Calculated properties

When BaB$_{2}$Se$_{4}$ [Cc] is calculated with r²SCAN+rVV10, the average Bader charge of Ba is 1.51 e, the average Bader charge of B is 0.91 e and the average Bader charge of Se is -0.83 e.

When Sn$_{4}$PdCo$_{2}$Se$_{12}$ [C2/m] is calculated with r²SCAN+rVV10, the average Bader charge of Co is 0.60 e, the average Bader charge of Pd is 0.13 e, the average Bader charge of Sn is 1.31 e and the average Bader charge of Se is -0.55 e.